DFT results

Calculations on neutral Cu_{i} in NbWSe4 (P-6m2) (24-atom supercell at -2.4% (0001) epitaxial strain) with PBE+D3(BJ) (remark: doubtful) yield a density of states N(E) averaged over approximately E_F ± 0.4 eV of 0.320 states/eV per atom. Calculations on WO2 (P21/c) with GGA-PBE yield a density of states N(E) averaged over approximately E_F ± 0.4 eV of 0.233 states/eV per atom. With LDA, we obtain for TiTaRe2 (Fm-3m) a density of states N(E) averaged over approximately E_F ± 0.4 eV of 0.537 states/eV per atom. With GGA-PBE, we obtain for Si_{N} in rock-salt indium(III) nitride (Fm-3m) (25% Si-doped) (remark: doubtful) a density of states N(E) averaged over approximately E_F ± 0.4 eV of 0.477 states/eV per atom. With GGA-PBE, we obtain for FeCoB2 (Pmn21) a density of states N(E) averaged over approximately E_F ± 0.4 eV of 0.670 states/eV per atom, a spin polarisation in the vicinity of the Fermi level of -50.71 % and a maximum site-projected spin moment of 1.152 μB. Calculations on ordered Si0.5Ge0.25Sn0.25 (P3m1) with GGA-PBE yield a density of states N(E) averaged over approximately E_F ± 0.4 eV of 0.067 states/eV per atom. Calculations on neutral Cu_{Al} in Al2Cu (P-3m1) (27-atom host supercell) with LAK yield a density of states N(E) averaged over approximately E_F ± 0.4 eV of 0.263 states/eV per atom. With r2SCAN+D3(BJ)-ATM, we obtain for As_{Se} (site 1 of 3) in SnPtSSe3 (P3m1) (on 1 of 12 sublattice sites) a density of states N(E) averaged over approximately E_F ± 0.4 eV of 0.202 states/eV per atom. Calculations on Ge_{Si} (next to 2 Ni, 4 Pt and 5 Si) in PtNiSi2 (Pm) (8.33% Ge-doped) with GGA-PBEsol yield a density of states N(E) averaged over approximately E_F ± 0.4 eV of 0.284 states/eV per atom. With r²SCAN, we obtain for F_{N} (site 2 of 4) in TiMo7N8 (P3m1) (on 1 of 16 sublattice sites) a density of states N(E) averaged over approximately E_F ± 0.4 eV of 0.385 states/eV per atom. With PBE+D3(BJ), we obtain for neutral V_{Si} (site 3 of 4) in ordered Ge0.5Si2Sn0.5C2 (Cm) (30-atom host supercell) a density of states N(E) averaged over approximately E_F ± 0.4 eV of 0.105 states/eV per atom. Calculations on AuCuSn2 (P-6m2) with GGA-PBEsol (remark: doubtful) yield a density of states N(E) averaged over approximately E_F ± 0.4 eV of 0.313 states/eV per atom. With r²SCAN, we obtain for a neutral Zr vacancy (next to 2 C and 4 N) in Zr3CN2 (P-1) (24-atom cell) a density of states N(E) averaged over approximately E_F ± 0.4 eV of 0.190 states/eV per atom. Calculations on C_{B} in WB4 (tungsten tetraboride) (Immm) ((001)-oriented, in-plane biaxial strain of +1.5%, 1 of 32 sites doped) with r2SCAN+SOC yield a density of states N(E) averaged over approximately E_F ± 0.4 eV of 0.109 states/eV per atom. Calculations on neutral Pt_{Ni} in PtNiAl2 (I4/mmm) (32-atom host supercell) with revTPSS yield a density of states N(E) averaged over approximately E_F ± 0.4 eV of 0.393 states/eV per atom. Calculations on a 2D form of ordered Ta0.5Nb0.5Te0.25Se1.75 with GGA-PBE yield a density of states N(E) averaged over approximately E_F ± 0.4 eV of 0.539 states/eV per atom. With rev-vdW-DF2, we obtain for ordered NbS0.75Se0.5Te0.75 (Pm) a density of states N(E) averaged over approximately E_F ± 0.4 eV of 0.723 states/eV per atom. With r²SCAN, we obtain for a neutral Y-on-I antisite in a sheet of YCI (24-atom cell) a density of states N(E) averaged over approximately E_F ± 0.4 eV of 0.361 states/eV per atom. With GGA-PBEsol, we obtain for KPbP (Imma) (remark: doubtful) a density of states N(E) averaged over approximately E_F ± 0.4 eV of 0.264 states/eV per atom. Calculations on C15 CaAl2 (Fd-3m) with LDA yield a density of states N(E) averaged over approximately E_F ± 0.4 eV of 0.498 states/eV per atom. Calculations on Be4ReGa (F-43m) with WC yield a density of states N(E) averaged over approximately E_F ± 0.4 eV of 0.472 states/eV per atom. With PBE+D4, we obtain for a neutral In vacancy in RbAu4In2 (I4/mcm) (28-atom cell) a density of states N(E) averaged over approximately E_F ± 0.4 eV of 0.316 states/eV per atom. Calculations on a sheet of TaS2 with PW91 yield a density of states N(E) averaged over approximately E_F ± 0.4 eV of 0.426 states/eV per atom. With r²SCAN, we obtain for TaWMo2N4 (P2/m) a density of states N(E) averaged over approximately E_F ± 0.4 eV of 0.418 states/eV per atom.